Computed values

rev-vdW-DF2//r²SCAN+rVV10 run on amorphous HfO₂ surface with an OH density of 6.7 nm⁻², reaction O-H* + HfCp(NMe2)3 → O-Hf(C5H5)(NMe2)2* + HNMe2 (HfCp(NMe2)3 = (cyclopentadienyl)tris(dimethylamido)hafnium) at a full inhibitor layer of ethanol (bound by EtOH + OH* → C2H5O* + H2O; 5.9 per nm²), less one molecule per cell,, 1.19 nm² supercell (remark: not checked against measurements; one patch of a glass that a learned potential made) finished: apparent activation energy relative to the separated reactants = 1.55 eV, activation barrier from the adsorbed state = 2.34 eV, ΔETS, inhibited minus uninhibited surface, each at its best site = 2.95 eV, final-state energy with products adsorbed, relative to reactants at infinite separation = 1.57 eV, reaction energy from the separated reactants to the separated products = 0.44 eV